Within r2SCAN+rVV10, Ge5Li2Zn [I-42d, tetragonal] is found to have a heat of formation of -0.15 eV atom⁻¹.
TlBi5B10O24 [P21] was studied in HSE06+D3, where its heat of formation equals -2.02 eV atom⁻¹.